{"formula": "orthorhombic (Pca2_1) ZrO2(001) ferroelectric capacitor with Mo(110) electrodes at zero bias", "case": "8 cation planes thick, bcc Mo strained to fit the film, abrupt single-domain model, polarization counted from cubic fluorite, with 1 O removed for each outermost cation at its top interface, polarized toward the top interface", "xc": "PBEsol on r²SCAN+rVV10 geometries", "remark": "the same calculation in HSE06 missed its lab check", "n-type Schottky barrier with polarisation pointing away from the interface [eV]": 1.08, "Schottky barrier for electrons ΦBn (P toward the contact) [eV]": 0.35, "φBp at the interface where P points from the electrode into the film [eV]": 2.77, "φBp at the interface where P points from the film into the electrode [eV]": 3.50}
{"formula": "tetragonal PbZr0.5Ti0.5O3(001) thin film (space group P4mm) with chromium (001) top and bottom electrodes shorted together", "case": "16 cation planes thick, ending in (Zr,Ti)O2 below and PbO above, ordered alloy, bcc Cr strained to fit the film, abrupt single-domain model, polarized away from the top interface", "xc": "r²SCAN+rVV10", "remark": "the same calculation in HSE06 missed its lab check; sensitive to spin; carriers spilled into the film in r2SCAN+rVV10, so barriers and fields reflect a pinned band edge, not the interface; electrons in the film probably pin an interface's barrier", "n-type Schottky barrier with polarisation pointing away from the interface [eV]": 0.15, "Schottky barrier for electrons ΦBn (P toward the contact) [eV]": -0.06, "φBp at the interface where P points from the electrode into the film [eV]": 2.65, "φBp at the interface where P points from the film into the electrode [eV]": 2.87}
{"formula": "shorted ferroelectric capacitor with P4mm PbZr0.5Ti0.5O3(001) meeting the terminal Co plane of CoAl(001) at both interfaces", "case": "17 cation planes thick, ending in PbO, ordered alloy, CsCl-type CoAl strained to fit the film, abrupt single-domain model", "xc": "spin-polarized r²SCAN+rVV10 on geometries relaxed without spin", "remark": "the same calculation in HSE06 missed its lab check; sensitive to spin", "n-type Schottky barrier with polarisation pointing away from the interface [eV]": 0.81, "Schottky barrier for electrons ΦBn (P toward the contact) [eV]": 0.55, "φBp at the interface where P points from the electrode into the film [eV]": 2.00, "φBp at the interface where P points from the film into the electrode [eV]": 2.25}
{"formula": "(001)-oriented polar orthorhombic Hf0.5Zr0.5O2 (space group Pca2_1) between short-circuited titanium-terminated TiC(111) electrodes", "case": "8-cation-layer ordered-alloy film, NaCl-type TiC coherently strained to it, single domain, atomically abrupt interfaces, cubic fluorite as the polarization reference", "xc": "PBEsol on r²SCAN+rVV10 geometries", "remark": "the same calculation in HSE06 missed its lab check; the film became distorted at an interface", "n-type Schottky barrier with polarisation pointing away from the interface [eV]": 0.71, "Schottky barrier for electrons ΦBn (P toward the contact) [eV]": 0.29}
{"formula": "(001)-oriented polar orthorhombic HfO2 (space group Pca2_1) between short-circuited titanium-terminated TiN(111) electrodes", "case": "8 cation planes thick, rock-salt TiN strained to fit the film, abrupt single-domain model, polarization counted from cubic fluorite, with 1/2 F added for each outermost cation at its top interface, polarized away from the top interface", "xc": "TASK on r²SCAN+rVV10 geometries", "remark": "the same calculation in HSE06 missed its lab check", "n-type Schottky barrier with polarisation pointing away from the interface [eV]": 1.71, "Schottky barrier for electrons ΦBn (P toward the contact) [eV]": 1.63, "φBp at the interface where P points from the electrode into the film [eV]": 4.13, "φBp at the interface where P points from the film into the electrode [eV]": 4.21}
{"formula": "shorted ferroelectric capacitor with P4mm PbZr0.5Ti0.5O3(001) meeting the terminal Ni plane of NiAl(001) at both interfaces", "case": "17 cation planes thick, ending in PbO, ordered alloy, CsCl-type NiAl strained to fit the film, abrupt single-domain model", "xc": "PBEsol on r²SCAN+rVV10 geometries", "remark": "the same calculation in HSE06 missed its lab check", "n-type Schottky barrier with polarisation pointing away from the interface [eV]": 1.27, "Schottky barrier for electrons ΦBn (P toward the contact) [eV]": 0.59, "φBp at the interface where P points from the electrode into the film [eV]": 1.13, "φBp at the interface where P points from the film into the electrode [eV]": 1.81}
{"formula": "orthorhombic (Pca2_1) Hf0.5Zr0.5O2(001) ferroelectric capacitor with W(110) electrodes at zero bias", "case": "8 cation planes thick, ordered alloy, bcc W strained to fit the film, single domain, polarization counted from cubic fluorite, with Ge in place of all the outermost cations at its top interface, polarized away from the top interface", "xc": "PBEsol on r²SCAN+rVV10 geometries", "remark": "the same calculation in HSE06 missed its lab check; an interface reacted", "n-type Schottky barrier with polarisation pointing away from the interface [eV]": 2.39, "Schottky barrier for electrons ΦBn (P toward the contact) [eV]": 1.75, "φBp at the interface where P points from the electrode into the film [eV]": 1.69, "φBp at the interface where P points from the film into the electrode [eV]": 2.32}
{"formula": "shorted ZrO2-based FeCAP (Pca21 phase, (111) orientation) with Pd(111) electrodes", "case": "6 cation layers thick, fcc Pd strained to match the film, abrupt interfaces, single domain, polarization referenced to cubic fluorite", "xc": "RPBE on r²SCAN+rVV10 geometries", "remark": "the same calculation in HSE06 missed its lab check", "n-type Schottky barrier with polarisation pointing away from the interface [eV]": 1.93, "Schottky barrier for electrons ΦBn (P toward the contact) [eV]": 1.78, "φBp at the interface where P points from the electrode into the film [eV]": 1.99, "φBp at the interface where P points from the film into the electrode [eV]": 2.14}
{"formula": "shorted Hf0.5Zr0.5O2-based FeCAP (Pca21 phase, (111) orientation) with Ir(111) electrodes", "case": "6 cation planes thick, ordered alloy, fcc Ir strained to fit the film, abrupt single-domain model, polarization counted from cubic fluorite, with 1/2 N added for each outermost cation at its top interface, polarized away from the top interface", "xc": "PBEsol on r²SCAN+rVV10 geometries", "remark": "the same calculation in HSE06 missed its lab check", "n-type Schottky barrier with polarisation pointing away from the interface [eV]": 2.47, "Schottky barrier for electrons ΦBn (P toward the contact) [eV]": 2.01, "φBp at the interface where P points from the electrode into the film [eV]": 1.54, "φBp at the interface where P points from the film into the electrode [eV]": 2.00}
{"formula": "a shorted capacitor of polar (Pca21) Hf0.5Zr0.5O2 (001) between O-ended IrO2(100) electrodes", "case": "8 cation planes thick, ordered alloy, rutile IrO2 strained to fit the film, abrupt single-domain model, polarization counted from cubic fluorite, with 1 O added for each outermost cation at its top interface, polarized toward the top interface", "xc": "RPBE on r²SCAN+rVV10 geometries", "remark": "the same calculation in HSE06 missed its lab check; carriers spilled into the film in r2SCAN+rVV10, so barriers and fields reflect a pinned band edge, not the interface", "n-type Schottky barrier with polarisation pointing away from the interface [eV]": 3.33, "Schottky barrier for electrons ΦBn (P toward the contact) [eV]": 4.61, "φBp at the interface where P points from the electrode into the film [eV]": 0.87, "φBp at the interface where P points from the film into the electrode [eV]": -0.41}
{"formula": "WZ Al0.86Sc0.14N(0001) between Mo-terminated MoN(0001) plates with no voltage across them", "case": "monodomain layer 8 cation planes thick, lower-fraction cation ordered into zigzag chains, abrupt junctions, MoN (NiAs prototype) strained to be commensurate with the layer", "xc": "RPBE on r²SCAN+rVV10 geometries", "remark": "the same calculation in HSE06 missed its lab check", "n-type Schottky barrier with polarisation pointing away from the interface [eV]": 1.32, "Schottky barrier for electrons ΦBn (P toward the contact) [eV]": 1.90, "φBp at the interface where P points from the electrode into the film [eV]": 2.22, "φBp at the interface where P points from the film into the electrode [eV]": 1.64}
{"formula": "(001)-oriented polar orthorhombic ZrO2 (space group Pca2_1) between short-circuited titanium-terminated TiN(111) electrodes", "case": "10 cation layers, rock-salt TiN strained to match the film, abrupt interfaces, single domain, polarization referenced to cubic fluorite", "xc": "LDA on r²SCAN+rVV10 geometries", "remark": "the same calculation in HSE06 missed its lab check; a band edge is near the Fermi level in r2SCAN+rVV10, so carriers may spill into the film; electrons in the film probably pin an interface's barrier", "n-type Schottky barrier with polarisation pointing away from the interface [eV]": 0.75, "Schottky barrier for electrons ΦBn (P toward the contact) [eV]": 0.21, "φBp at the interface where P points from the electrode into the film [eV]": 3.08, "φBp at the interface where P points from the film into the electrode [eV]": 3.61}
{"formula": "Ag(001)/PbTiO3(001)/SrRuO3(001) capacitor, listed top to bottom, with SrO-ended SrRuO3 and tetragonal P4mm PbTiO3, in short circuit", "case": "17-cation-plane film with TiO2 terminations, cubic-perovskite SrRuO3 and fcc Ag matched to the film in-plane lattice, sharp interfaces, single domain, P pointing toward the bottom interface after spontaneously switching from the opposite state", "xc": "RPBE on r²SCAN+rVV10 geometries", "remark": "the same calculation in HSE06 missed its lab check; the top electrode is strained by up to 5.0%; sensitive to the k-mesh; carriers spilled into the film in r2SCAN+rVV10, so barriers and fields reflect a pinned band edge, not the interface", "n-type Schottky barrier with polarisation pointing away from the interface [eV]": 0.78, "Schottky barrier for electrons ΦBn (P toward the contact) [eV]": -0.31, "φBp at the interface where P points from the electrode into the film [eV]": 0.94, "φBp at the interface where P points from the film into the electrode [eV]": 2.03}
{"formula": "short-circuited capacitor of tetragonal P42/nmc HfO2(100) with Ta-terminated TaN(111) electrodes", "case": "8 cation planes, film clamped to the polar phase's lattice, pseudocubic indices, fourfold axis in-plane along the polar phase's long axis, rock-salt TaN strained to the film, abrupt single-domain model", "xc": "TASK on r²SCAN+rVV10 geometries", "remark": "the same calculation in HSE06 missed its lab check; an electrode reconstructed", "conduction band offset from the electrode Fermi level, mean of both interfaces [eV]": 1.21, "mean VBO of the two electrode interfaces (EF − EV) [eV]": 4.85}
{"formula": "tetragonal BaTiO3(001) thin film (space group P4mm) with chromium (001) top and bottom electrodes shorted together", "case": "16 cation planes thick, ending in TiO2 below and BaO above, bcc Cr strained to fit the film, abrupt single-domain model, polarized away from the top interface, reached by spontaneous reversal from the opposite polarity", "xc": "spin-polarized r²SCAN+rVV10 on geometries relaxed without spin", "remark": "the same calculation in HSE06 missed its lab check; carriers spilled into the film in r2SCAN+rVV10, so barriers and fields reflect a pinned band edge, not the interface; electrons in the film probably pin an interface's barrier", "n-type Schottky barrier with polarisation pointing away from the interface [eV]": -0.48, "Schottky barrier for electrons ΦBn (P toward the contact) [eV]": 0.05, "φBp at the interface where P points from the electrode into the film [eV]": 2.72, "φBp at the interface where P points from the film into the electrode [eV]": 2.19}
{"formula": "shorted Hf0.5Zr0.5O2-based FeCAP (Pca21 phase, (111) orientation) with Pt(111) electrodes", "case": "6 cation planes thick, ordered alloy, fcc Pt strained to fit the film, abrupt single-domain model, polarization counted from cubic fluorite, with Al in place of all the outermost cations and 1/2 O removed for each outermost cation at its top interface, polarized away from the top interface", "xc": "r²SCAN+rVV10", "remark": "the same calculation in HSE06 missed its lab check; an electrode reconstructed", "n-type Schottky barrier with polarisation pointing away from the interface [eV]": 2.41, "Schottky barrier for electrons ΦBn (P toward the contact) [eV]": 2.32, "φBp at the interface where P points from the electrode into the film [eV]": 2.13, "φBp at the interface where P points from the film into the electrode [eV]": 2.21}
{"formula": "short-circuited metal-insulator-metal stack of Pt(110), tetragonal P42/nmc ZrO2(100) and Pt(110)", "case": "thickness 8 cation planes, lattice fixed to that of the polar phase, pseudocubic notation, in-plane fourfold axis along the long axis of the polar phase, fcc Pt electrodes matched to the film, abrupt single-domain", "xc": "HSE06 band edges on the r²SCAN+rVV10 line-up", "remark": "this method missed its lab check; the electrode is strained by up to 5.3%; an electrode reconstructed", "conduction band offset from the electrode Fermi level, mean of both interfaces [eV]": 2.34, "mean VBO of the two electrode interfaces (EF − EV) [eV]": 3.37}
{"formula": "shorted ferroelectric capacitor with P4mm PbTiO3(001) meeting the terminal Ni plane of NiAl(001) at both interfaces", "case": "16 cation planes, TiO2/PbO terminated (bottom/top), CsCl-type NiAl electrodes strained to the film, abrupt monodomain model, P pointing toward the top interface", "xc": "RPBE on r²SCAN+rVV10 geometries", "remark": "the same calculation in HSE06 missed its lab check", "n-type Schottky barrier with polarisation pointing away from the interface [eV]": 0.87, "Schottky barrier for electrons ΦBn (P toward the contact) [eV]": 0.33, "φBp at the interface where P points from the electrode into the film [eV]": 0.89, "φBp at the interface where P points from the film into the electrode [eV]": 1.43}
{"formula": "shorted capacitor of tetragonal (P4mm) BaTiO3 (001) between Ru(0001) electrodes", "case": "11 cation planes thick, ending in BaO, hcp Ru strained to fit the film, single domain", "xc": "HSE06 band edges on the r²SCAN+rVV10 line-up", "remark": "this method missed its lab check; an interface reacted", "n-type Schottky barrier with polarisation pointing away from the interface [eV]": 0.93, "Schottky barrier for electrons ΦBn (P toward the contact) [eV]": 1.11, "φBp at the interface where P points from the electrode into the film [eV]": 2.40, "φBp at the interface where P points from the film into the electrode [eV]": 2.22}
{"formula": "shorted capacitor of wurtzite Al0.67Sc0.33N (0001) on Pt(111) and under W-ended WN(0001)", "case": "8 cation planes thick, ordered alloy with zigzag chains of the rarer cation, fcc Pt and NiAs-type WN strained to fit the film, abrupt single-domain model, polarized toward the top interface", "xc": "PBEsol on r²SCAN+rVV10 geometries", "remark": "the same calculation in HSE06 missed its lab check", "n-type Schottky barrier with polarisation pointing away from the interface [eV]": 1.50, "Schottky barrier for electrons ΦBn (P toward the contact) [eV]": 1.21, "φBp at the interface where P points from the electrode into the film [eV]": 1.25, "φBp at the interface where P points from the film into the electrode [eV]": 1.54}
{"formula": "orthorhombic (Pca2_1) ZrO2(111) ferroelectric capacitor with Ru(0001) electrodes at zero bias", "case": "6 cation planes thick, hcp Ru strained to fit the film, abrupt single-domain model, polarization counted from cubic fluorite, with 1/2 H added for each outermost cation at its top interface, polarized toward the top interface", "xc": "TASK on r²SCAN+rVV10 geometries", "remark": "the same calculation in HSE06 missed its lab check", "n-type Schottky barrier with polarisation pointing away from the interface [eV]": 1.97, "Schottky barrier for electrons ΦBn (P toward the contact) [eV]": 2.08, "φBp at the interface where P points from the electrode into the film [eV]": 3.14, "φBp at the interface where P points from the film into the electrode [eV]": 3.03}
{"formula": "hexagonal wurtzite Ga0.67Sc0.33N(0001) slab between the N-terminated (111) surfaces of two ZrN electrodes shorted together", "case": "single-domain film of 8 cation layers, zigzag-chain ordering of the minority cation, abrupt interfaces, rocksalt ZrN coherently strained to the film", "xc": "PBEsol on r²SCAN+rVV10 geometries", "remark": "the same calculation in HSE06 missed its lab check; an electrode reconstructed", "n-type Schottky barrier with polarisation pointing away from the interface [eV]": 2.65, "Schottky barrier for electrons ΦBn (P toward the contact) [eV]": 1.25, "φBp at the interface where P points from the electrode into the film [eV]": 0.32, "φBp at the interface where P points from the film into the electrode [eV]": 1.72}
{"formula": "short-circuited Mo(110)/wurtzite Al0.67Sc0.33N(0001)/Mo(110) capacitor", "case": "8 cation planes thick, ordered alloy with zigzag chains of the rarer cation, at +2% biaxial strain, bcc Mo strained to fit the film, abrupt single-domain model", "xc": "RPBE on r²SCAN+rVV10 geometries", "remark": "the same calculation in HSE06 missed its lab check; the electrode is strained by up to 5.7%", "n-type Schottky barrier with polarisation pointing away from the interface [eV]": 0.65, "Schottky barrier for electrons ΦBn (P toward the contact) [eV]": 0.88, "φBp at the interface where P points from the electrode into the film [eV]": 1.86, "φBp at the interface where P points from the film into the electrode [eV]": 1.63}
{"formula": "a shorted capacitor of wurtzite AlN (0001) between TaC(110) electrodes", "case": "8 cation planes thick, rock-salt TaC strained to fit the film, abrupt single-domain model", "xc": "TASK on r²SCAN+rVV10 geometries", "remark": "the same calculation in HSE06 missed its lab check; an electrode reconstructed", "n-type Schottky barrier with polarisation pointing away from the interface [eV]": 3.46, "Schottky barrier for electrons ΦBn (P toward the contact) [eV]": 3.37, "φBp at the interface where P points from the electrode into the film [eV]": 2.54, "φBp at the interface where P points from the film into the electrode [eV]": 2.64}